DFT results

The (110) surface of tetragonal BaSr₂Zn (space group No. 123) (8.4 Å thick) was studied in DFT (PBEsol), where its theoretical band-gap energy equals 0.00 eV.

A film with its surfaces parallel to the (11-20) planes of molybdenum hemicarbide (approximately 10 Å thick, with Cr on the outermost Mo sites) was studied in DFT (PBEsol), where its avg. NN distance r_NN equals 2.034 Å, its thickness between the outermost atoms equals 8.800 Å and its distance from a substituent to the closest unsubstituted atom of the slab equals 1.931 Å.

Within DFT (r2SCAN), the (11-20) surface of hexagonal Sc₂SnN (space group No. 194) (4.9 Å thick) is found to have an avg. NN distance r_NN of 2.322 Å, a z_max − z_min of the slab's atomic positions of 3.253 Å and a minimum interatomic distance of 2.044 Å.

Within DD-r²SCANH, a Cr_Pt center in monoclinic HfZrPtSe₆ (space group No. 8) (16.7% Cr doping) is found to have a largest atomic spin magnetic moment of 3.041 μ_B.

Within DFT (PBEsol), perovskite-type TbRh₃B is found to have an average DOS within approximately ±0.4 eV of the Fermi level of 1.786 states/eV per atom, a spin polarisation of the electronic states near the Fermi level of -75.05 % and a largest atomic spin magnetic moment of 6.033 μ_B.

tetragonal ZrPd₉Sb₂ (space group No. 123) was studied in HISS, where its average DOS within approximately ±0.4 eV of the Fermi level equals 0.334 states/eV per atom.

The (100) surface of tetragonal MgPd₈ (space group No. 139) (8.2 Å thick) was studied in SCAN+rVV10, where its E_vac − E_F equals 4.72 eV.

Within DFT (r2SCAN), a Mg_Ta center in L12 TaRh₃ (sublattice concentration 1/8) is found to have a substitutional energy of 1.45 eV.

Within DFT (PBEsol), the (110) surface of cubic NbCr (space group No. 221) (10.8 Å thick) is found to have an E_vac − E_F of 4.60 eV.

A neutral V_Mo center in trigonal TiMoAlN (space group No. 164) (32 atoms per supercell, pure elements as reference) was studied in r²SCAN+SOC, where its formation enthalpy equals 0.49 eV.

Within DFT (r2SCAN), a neutral Mo_W center in cubic NbWMo₂ (space group No. 225) (periodic cell with 32 atoms) is found to have an average DOS within approximately ±0.4 eV of the Fermi level of 0.468 states/eV per atom.

trigonal SrYPt₂P₂ (space group No. 164) was studied in OFR2 (remark: doubtful: it includes the strain energy of another functional's geometry), where its ΔH_f equals -1.31 eV/atom.

The (001) surface of monoclinic Ni₂PtF₈ (space group No. 12) (12.5 Å thick) was studied in MACE-MPA-0 (machine-learned potential) (remark: not the ground state), where its surface energy γ equals 0.23 J m⁻².

Within DFT (PBEsol), a Cu_Ru center (site 1 of 4) in orthorhombic Ru₇CoAl₈ (space group No. 65) (sublattice concentration 1/14) is found to have an average DOS within approximately ±0.4 eV of the Fermi level of 0.686 states/eV per atom.

The (11-20) surface of hexagonal Ti₄AuC₂As (space group No. 187) (7.7 Å thick) was studied in rMS-RPBEl (remark: doubtful: it includes the strain energy of another functional's geometry), where its surface energy γ equals 1.96 J m⁻².

IrCo14Ni (space group P4/mmm) was studied in DFT (r2SCAN), where its average DOS within approximately ±0.4 eV of the Fermi level equals 0.805 states/eV per atom, its spin polarisation of the electronic states near the Fermi level equals -65.47 % and its largest atomic spin magnetic moment equals 2.002 μ_B.

Within hybrid DFT (HSE06), the (110) surface of cubic TiAu₂Al (space group No. 225) (11.3 Å thick) is found to have an average DOS within approximately ±0.2 eV of the Fermi level of 0.522 states/eV per atom.

A Ge_As center in monoclinic CsH₆AsC₂Se₂ (space group No. 15) (sublattice concentration 1/4) was studied in optB88-vdW, where its net spin magnetic moment per cell equals 1 μ_B and its largest atomic spin magnetic moment equals 0.447 μ_B.

A neutral Liᵢ center in monoclinic sodium thiocarbonate (space group No. 15) (periodic cell with 36 atoms) was studied in optPBE-vdW, where its theoretical largest energy gap near the Fermi level equals 1.306 eV and its theoretical occupied-unoccupied gap equals 0.000 eV.

Within hybrid DFT (HSE06), a neutral V_Cr center (6-fold site) in tetragonal MgCr₅S₈ (space group No. 119) (periodic cell with 28 atoms) is found to have an average DOS within approximately ±0.4 eV of the Fermi level of 0.117 states/eV per atom, a spin polarisation of the electronic states near the Fermi level of 97.22 %, a net spin magnetic moment per cell of 26 μ_B and a largest atomic spin magnetic moment of 3.030 μ_B.

tetragonal CoPtCu₂ (space group No. 99) was studied in MACE-MPA-0 (machine-learned potential), where its lowest optical-branch frequency at the BZ center (negative for an imaginary mode) equals 100.1 1/cm.

Within hybrid DFT (HSE06), S substituting for O (site 3 of 4) in K6CuSi2O8 (space group P-1) (12.5% S) is found to have a theoretical largest energy gap near the Fermi level of 2.926 eV, a theoretical occupied-unoccupied gap of 2.926 eV, a net spin magnetic moment per cell of 1 μ_B and a largest atomic spin magnetic moment of 0.634 μ_B.

tetragonal zirconium silicon telluride (space group No. 129) was studied in r²SCAN+D3(BJ), where its lattice parameter a equals 3.664 Å, its c-axis lattice parameter equals 9.985 Å, its density ρ equals 6.118 g/cc, its avg. NN distance r_NN equals 2.775 Å and its average layer-to-layer distance equals 9.986 Å. In experiments on ZrSiTe (P4/nmm), a = 3.69, c = 9.496 Å (tetragonal, single crystal) and the density is 6.309 g/cm³ (tetragonal, X-ray density from lattice parameters).

Mn substituting for Fe (site 2 of 5) in Fe5Co2Ni (space group R3m) (1 in 20) was studied in r²SCAN+rVV10, where its average DOS within approximately ±0.4 eV of the Fermi level equals 0.644 states/eV per atom, its spin polarisation of the electronic states near the Fermi level equals -55.33 %, its net spin magnetic moment per cell equals 75.27 μ_B and its largest atomic spin magnetic moment equals 3.583 μ_B.

tetragonal Cs₃ReO₄ (space group No. 121) was studied in DFT (r2SCAN) (remark: doubtful), where its CBM effective mass equals 1.93 m₀.

A neutral V_Sc center in rhombohedral ScHfN₂ (space group No. 166) (periodic cell with 28 atoms) was studied in hybrid DFT (HSE06), where its average DOS within approximately ±0.4 eV of the Fermi level equals 0.170 states/eV per atom.

Within hybrid DFT (HSE06), Sc substituting for Y (site 1 of 2) in hexagonal YGaO3 (space group P63cm) (1 in 6) is found to have a theoretical largest energy gap near the Fermi level of 4.783 eV and a theoretical occupied-unoccupied gap of 4.783 eV.

hexagonal Mg₃Zr₄ (space group No. 176) was studied in EAM (force field), where its c44 equals 28.57 GPa, its Poisson's ratio (Voigt–Reuss–Hill average) equals 0.347, its polycrystalline longitudinal sound velocity equals 5.399 km/s, its polycrystalline shear wave velocity equals 2.615 km/s and its θ_D from elastic constants equals 312.0 K.

An In_Sn center in rhombohedral Mg₄Au₂Sn (space group No. 166) (sublattice concentration 1/4) was studied in DFT (PBEsol), where its average DOS within approximately ±0.4 eV of the Fermi level equals 0.342 states/eV per atom.

The (010) surface of orthorhombic Ca₄AuSnN₂ (space group No. 38) (7.0 Å thick) was studied in DFT (PBEsol), where its E_vac − E_F equals 2.90 eV.

Within DFT (r2SCAN), the (110) surface of tetragonal CrPd₄Au₄ (space group No. 139) (11.9 Å thick) (remark: not the ground state) is found to have an avg. NN distance r_NN of 2.762 Å, a z_max − z_min of the slab's atomic positions of 9.979 Å and a minimum interatomic distance of 2.711 Å.

cubic Ti₆Ir₇Al₁₆ (space group No. 225) was studied in DFT (LDA) (remark: doubtful), where its average DOS within approximately ±0.4 eV of the Fermi level equals 0.533 states/eV per atom.